{"compound": "Au2Ta3Ti2", "space_group": "No. 139", "system": "(001) surface", "method": "DFT (r2SCAN)", "surface energy per unit area [J m⁻²]": 1.51}
{"compound": "ZnNi2Ge3", "space_group": "No. 20", "system": "(112) surface, no spin", "method": "DFT (r2SCAN)", "surface energy per unit area [J m⁻²]": 1.22}
{"compound": "OsRuWMg", "space_group": "No. 216", "system": "(110) surface", "method": "DFT (r2SCAN)", "surface energy per unit area [J m⁻²]": 2.76}
{"compound": "ZnCN2", "space_group": "I-42d", "system": "(101) surface", "method": "DFT (r2SCAN)", "surface energy per unit area [J m⁻²]": 0.87}
{"compound": "PtIr2MgGe2", "space_group": "No. 62", "system": "(102) surface", "method": "DFT (r2SCAN)", "surface energy per unit area [J m⁻²]": 1.40}
{"compound": "SbTe3", "space_group": "No. 63", "system": "(131) surface", "method": "r²SCAN+D4", "remark": "perhaps lowered by a distortion", "surface energy per unit area [J m⁻²]": 0.13}
{"compound": "AlGeSe3", "space_group": "R-3", "system": "(0001) surface", "method": "r²SCAN+rVV10", "surface energy per unit area [J m⁻²]": 0.15}
{"compound": "Pt2Ho3", "space_group": "No. 148", "system": "(3-1-21) surface", "method": "DFT (r2SCAN)", "surface energy per unit area [J m⁻²]": 1.13}
{"compound": "ZrHf4C4", "space_group": "No. 87", "system": "(001) surface", "method": "DFT (r2SCAN)", "surface energy per unit area [J m⁻²]": 1.86}
{"compound": "Au2BaTe2", "space_group": "No. 69", "system": "(113) surface", "method": "r²SCAN+rVV10", "remark": "perhaps lowered by a distortion", "surface energy per unit area [J m⁻²]": 0.44}
{"compound": "ZnPtCoTa", "space_group": "No. 216", "system": "(221) surface", "method": "DFT (r2SCAN)", "surface energy per unit area [J m⁻²]": 2.45}
{"compound": "Pd8Ge", "space_group": "No. 139", "system": "(411) surface", "method": "DFT (r2SCAN)", "surface energy per unit area [J m⁻²]": 1.51}
{"compound": "Zn7Cd7CuGdTe8Se8", "space_group": "No. 8", "system": "(11-2) surface", "method": "r²SCAN+rVV10", "surface energy per unit area [J m⁻²]": 0.50}
{"compound": "Mg2CuZn3", "space_group": "P4332", "system": "(210) surface", "method": "DFT (r2SCAN)", "surface energy per unit area [J m⁻²]": 1.27}
{"compound": "Zr15PdPb16O48", "space_group": "No. 146", "system": "(01-12) surface", "method": "DFT (r2SCAN)", "surface energy per unit area [J m⁻²]": 0.91}
{"compound": "SnAu2ZnS4", "space_group": "No. 82", "system": "(101) surface", "method": "r²SCAN+rVV10", "remark": "perhaps lowered by a distortion", "surface energy per unit area [J m⁻²]": 0.29}
{"compound": "Ba2TlLiTe3", "space_group": "No. 64", "system": "(010) surface", "method": "r²SCAN+rVV10", "surface energy per unit area [J m⁻²]": 0.37}
{"compound": "HfScN2", "space_group": "No. 164", "system": "(0001) surface", "method": "DFT (r2SCAN)", "surface energy per unit area [J m⁻²]": 2.19}
{"compound": "Ir3YLa5", "space_group": "No. 8", "system": "(001) surface", "method": "DFT (r2SCAN)", "surface energy per unit area [J m⁻²]": 0.42}
{"compound": "VZn2F6", "space_group": "No. 136", "system": "(101) surface", "method": "r²SCAN+U", "surface energy per unit area [J m⁻²]": 0.70}
{"compound": "CaBe2(NH3)2F6", "space_group": "P-3", "system": "(01-11) surface", "method": "r²SCAN+rVV10", "surface energy per unit area [J m⁻²]": 0.43}
{"compound": "Al2GaNb", "space_group": "No. 119", "system": "(001) surface", "method": "DFT (r2SCAN)", "surface energy per unit area [J m⁻²]": 2.04}
{"compound": "V7Mn6Fe2", "space_group": "P2/m", "system": "(10-2) surface", "method": "DFT (r2SCAN)", "surface energy per unit area [J m⁻²]": 2.38}
{"compound": "TaNiPd2", "space_group": "I4/mmm", "system": "(111) surface, no spin", "method": "DFT (r2SCAN)", "surface energy per unit area [J m⁻²]": 2.37}
{"compound": "OsNi11P4", "space_group": "No. 1", "system": "(1-10) surface, no spin", "method": "DFT (r2SCAN)", "surface energy per unit area [J m⁻²]": 1.85}
{"compound": "chalcopyrite InCuS2", "system": "(101) surface", "method": "r²SCAN+rVV10", "surface energy per unit area [J m⁻²]": 0.68}
{"compound": "Au2Ag7", "space_group": "No. 162", "system": "(11-20) surface", "method": "DFT (r2SCAN)", "surface energy per unit area [J m⁻²]": 1.04}
{"compound": "AcAsS", "space_group": "No. 11", "system": "(001) surface", "method": "DFT (r2SCAN)", "surface energy per unit area [J m⁻²]": 0.55}
{"compound": "InTlCl2", "space_group": "No. 198", "system": "(201) surface", "method": "DFT (r2SCAN)", "surface energy per unit area [J m⁻²]": 0.16}
{"compound": "V2CuAg5O8", "space_group": "No. 1", "system": "(011) surface", "method": "DFT (r2SCAN)", "remark": "may be polar", "surface energy per unit area [J m⁻²]": 0.50}
{"compound": "Ni(N2)(NO3)2", "space_group": "Pc", "system": "(110) surface", "method": "r²SCAN+U+rVV10", "surface energy per unit area [J m⁻²]": 0.29}
{"compound": "Zr4Sc3N8", "space_group": "No. 12", "system": "(221) surface", "method": "DFT (r2SCAN)", "surface energy per unit area [J m⁻²]": 1.31}